Computed values

Calculations on rs-Al0.67Sc0.33N with 2.08 cation% Zn and 2.08 cation% Hf (stress-free, one quasi-random Al30Sc16HfZnN48 cell) with DFT (LDA) (remark: the same calculation in r2SCAN+rVV10 missed its lab check) yield a total energy relative to the wurtzite structure of 11.4 meV per formula unit. With LAK on r²SCAN geometries, we obtain for an O atom (bonded to 3 In and 1 Ga; 3.72 Å from the defect) at an O vacancy holding one H (charge +1; as H on metal; the missing O was bonded to 3 Ga; nearest metals Ga at 1.9 Å, Ga at 2.3 Å, Ga at 2.7 Å, Ga at 2.9 Å and Ga at 2.9 Å) in amorphous In-Ga oxide (In:Ga = 1:2) (remark: such values missed their lab check; a learned potential made the glass; the sign means little, as η is near 1) a ¹⁷O quadrupolar coupling constant C_Q of 1.61 MHz. With rev-vdW-DF2, we obtain for CH3CH2I* on dmpd-precovered Ru(0001) (1.3 dmpd/nm²) (1.59 nm² cell, dmpd: 2,4-dimethylpentadienyl) (remark: this method missed its lab check on clean surfaces) an energy of adsorption (negative = exothermic) of -1.29 eV. Calculations on Zr at the Ir(111)/TaN(0001) coincidence interface with Ta-terminated WC-type TaN (one solute atom per 1.02 nm², matched at 16:13 surface cells, rotated by 13.9°, TaN strained by 2.7% and 2.7%) with RPBE (remark: the same calculation in r2SCAN missed its lab check; an idealized interface, with no sites tried inside the TaN; the conductor would break within itself first) yield a change in Griffith work of interfacial separation per solute atom (Rice-Wang, negative if embrittling), solute on the iridium fracture surface of -0.49 eV.